Calculated properties

With LAK on r²SCAN geometries, we obtain for an O atom (bonded to 2 Ga and 1 Zn; 3.83 Å from the defect) at interstitial H (charge +1; as a hydroxyl; nearest metals Zn at 2.4 Å, Zn at 2.5 Å, Ga at 2.6 Å, Zn at 2.7 Å and Ga at 3.0 Å) in amorphous GaZnO_x (Ga/Zn = 2/1) (remark: such values missed their lab check; a learned potential made the glass; includes a lasting rearrangement of the glass) a C_Q(¹⁷O) of 4.54 MHz.

With HSE06, we obtain for a pair made of a La-on-Hf substitution and a B-on-Si substitution (La(Hf)–B(Si)) in hafnium(IV) silicate (HfSiO₄) [I4₁/amd] (in its lowest form at each charge) (remark: the supercell may bias an open shell's anisotropy; not checked against measurements) a minimum eigenvalue of the elastic dipole tensor P(q = -1), electron chemical potential at the VBM (positive for a defect that expands the host) of 14.6 eV, an elastic dipole tensor, middle principal component, q = -1, EF at VBM, positive if the defect expands the lattice of 15.4 eV and a highest elastic dipole principal value for the defect with charge -1, Fermi level at the top of the valence band (expansion positive) of 17.8 eV.

With HSE06, we obtain for a pair made of a Ti-on-Hf substitution and a C-on-O substitution (Ti(Hf)–C(O)) in polar orthorhombic hafnium(IV) oxide [Pca2₁] (charge +1, spin 1/2, on the O site with 3 Hf at a mean 2.10 Å, about C1 symmetry, nucleus: O with 1 C at 1.41 Å, 2 Hf at 2.18 to 2.42 Å and 1 Ti at 2.20 Å, 1.41 Å from the atom with the most spin) (remark: this charge is never the stable one; the electron may be partly the host's own) a PAW-sphere p spin population of the atom of 0.058 electrons.

Calculations on an In atom (neighbours O at 2.04, 2.09, 2.14, 2.16 and 2.29 Å; nearest metal In at 3.07 Å; 2.15 Å from the defect) at an O vacancy (charge +2; the missing O was bonded to 3 In; nearest metals In at 2.1 Å, In at 2.3 Å, In at 2.4 Å, In at 3.0 Å and In at 3.2 Å) in amorphous phase of In-Ga-Zn-O with 5:1:6 cation stoichiometry with HSE06 ΔSCF on r²SCAN geometries (remark: not checked against measurements; a learned potential made the glass; without the cell's charged background, about 0.2 eV higher per unit of positive charge) yield an EB(In 3d) − ⟨EB(In 3d, defect-free film)⟩ of 0.24 eV.

Calculations on the Br-precovered (6.5 atoms/nm²) Si termination of tetragonal MoSi₂(112) with one H adatom added (1.24 nm² cell) with r²SCAN+rVV10//rev-vdW-DF2 (remark: the same calculation in rev-vdW-DF2 missed its lab check on clean surfaces; the surface itself rearranges; the layer has a lower arrangement that the search missed) yield a formation energy w.r.t. H₂ gas of -0.24 eV and a ΔΔE_ads vs. clean surface (positive = weaker binding) of 0.39 eV.

With HSE06-D3(BJ)//r²SCAN+rVV10, we obtain for the etch step (*O)SiCl3 + Cl2(g) → *OCl + SiCl4(g) (Cl2 breaking the last Si-O back bond; once the site has reacted with 2 HCl) on α-cristobalite SiO2(101) with 4.9 single silanols per nm² (1.63 nm² cell) (remark: r2SCAN+rVV10 missed its lab check on barriers; a lower path may exist) an energy barrier from the adsorbed reactants to the transition state of 3.03 eV, a ΔETS vs. isolated reactants of 2.74 eV, a ΔE‡_rev (adsorbed products → TS) of 1.57 eV and an overall Ea (max. rise from any state to a later one, incl. desorption) of 3.03 eV.

Calculations on a pair made of a Cl-on-C substitution and a B-on-C substitution (Cl(C)–B(C)) in 4H-carborundum [P6₃mc] (4H polytype, charge 0, on the C site with 4 Si at 1.88 to 1.90 Å and the C site with 4 Si at 1.89 Å, atom: Si with 2 C at 1.83 to 1.84 Å, 1 B at 1.85 Å and 1 Cl at 2.30 Å, 1.9 Å from the defect) with r²SCAN ΔSCF (remark: such values missed their lab check; the frozen core may make Si's shifts 10 to 20% too large) yield an initial-state contribution to the Si 2p core-level shift relative to the same site in the perfect crystal of 0.20 eV.

Calculations on the reaction Sn* + 4 F* + 2 iPrOH(g) → Sn vacancy + SnF2(OiPr)2(g) + 2 HF(g) at a top Sn atom (originally bonded to 5 O and 1 F) on rutile-structured SnO₂(110) after surface fluorination to 9.3 F/nm² (1.29 nm² cell) with rev-vdW-DF2//r²SCAN+rVV10 (remark: r2SCAN+rVV10 missed its lab check on which materials etch; sensitive to the slab's thickness) yield an overall ΔE per removed atom of 4.97 eV.

With r²SCAN, we obtain for an In atom (with a share of the trapped electrons; neighbours O at 2.14, 2.18, 2.30 and 2.32 Å; nearest metal Ga at 2.61 Å; 1.52 Å from the defect) at an O vacancy with one H 2.6 Å away (charge -1; as H on metal; the missing O was bonded to 1 In, 1 Ga and 1 Zn; the metals nearest to the vacant site are In at 1.5 Å, Ga at 1.6 Å, Ga at 2.6 Å, Ga at 3.5 Å and Ga at 3.6 Å) in InGaZnO₄ in the amorphous phase (remark: not checked against measurements; a learned potential made the glass; the structure isn't a minimum in HSE06; metals trap two of the electrons, and in HSE06 such forms are almost never as stable as charge +1; without the cell's charged background, about 0.2 eV higher per unit of positive charge; with the core hole its sign may differ) an initial-state indium 1s core-electron binding energy minus its mean value in the film without defects of -0.04 eV and an initial-state In 1s core-level shift (CLS) from the same atom's binding energy in the pristine structure of 0.19 eV.

Calculations on an O atom (bonded to 3 In and 1 Zn; 3.94 Å from the defect) at interstitial H (charge +1; as a hydroxyl; nearest metals Zn at 2.4 Å, In at 2.5 Å, Zn at 2.7 Å, In at 2.8 Å and Ga at 2.8 Å) in amorphous phase of In-Ga-Zn-O with 3:1:2 cation stoichiometry with r²SCAN (remark: such values missed their lab check; a learned potential made the glass) yield a C_Q(¹⁷O) of -2.71 MHz and a quadrupole asymmetry parameter η of 0.58.

Calculations on the surface reaction ScI₂(ads) → ScI(ads) + I(ads) on ScSi(010) with mixed Sc/Si termination (c < a < b) with harmonic transition-state theory on r²SCAN+rVV10//rev-vdW-DF2 (remark: the same calculation in rev-vdW-DF2 missed its lab check on barriers) yield a log10 k_fwd (s⁻¹) at 200 °C of 1.6, a log10 k_fwd (s⁻¹) at 300 °C of 3.5, a log10 k_fwd (s⁻¹) at 400 °C of 4.8 and a log10 of the backward rate constant in site⁻¹ s⁻¹ at 300 °C and unit coverages of 9.0.

Calculations on the aqueous oxidation of the Cd-Te bond of Cd(OH)(H2O)2-TeH (a cluster model of CdTe) by Br2 (3 further explicit waters, etchant at 1 mol/L, an alternative to the lowest path found, multistep oxidation) with r²SCAN-D4/SMD//B3LYP-D4 (remark: this method missed its lab check; rough, as a constrained structure stands in for a saddle; the vibrations don't confirm a saddle; the metal has fewer neighbors than in many solids, so may react far more easily than its film; the metal may hold too few waters; ωB97M-V's barriers on metals are below measured ones) yield a free energy of activation ΔG_act (25 °C, max. rise from reactants or any prior minimum) of 14.9 kJ/mol.

With LC-ωPBE-D3(BJ)/SMD//B3LYP-D4, we obtain for acid hydrolysis of the Si–O bond in the SiO₂ cluster model SiF₃-OSiH₃ by aqueous H₃O⁺ (6 further explicit waters, etchant at 1 mol/L, associative path) (remark: this method missed its lab check; the change with temperature is unreliable; rough, as its top isn't a saddle; probably too high, as the hydronium must stay beside the bond) a log10 of the pseudo-first-order Eyring rate constant per bond in s⁻¹ at 80 °C and 1 mol/L etchant of 4.7 and a log10 of the pseudo-first-order Eyring rate constant per bond in s⁻¹ at 160 °C and 1 mol/L etchant of 4.4.

With RPBE on r²SCAN geometries, we obtain for vanadium diffusion by exchange with a vacancy in dititanium nitride (Ti₂N) [P4₂/mnm] (on Ti's site, paired with a vacancy of Ti) (remark: not checked against measurements) an impurity–vacancy binding energy (positive if attractive) of 0.13 eV.

With rev-vdW-DF2, we obtain for an adlayer of C₂H₅ on Al/Cu-terminated θ-CuAl₂(101) (1.41 nm² cell) (remark: not checked against measurements) an average formation energy per adsorbate with respect to CH₄ and H₂ gases, 7.1 adsorbates/nm² of 1.29 eV.

With r²SCAN+rVV10, we obtain for non-polar orthorhombic (Pbcn) HfO2 with S on 6.25% of the anion sites (stress-free, Hf32O60S4 cell) (remark: not checked against measurements) a pseudocubic short-axis length of 5.004 Å, a median of the three pseudocubic lattice parameters of 5.245 Å and a longest pseudocubic lattice parameter of 5.698 Å.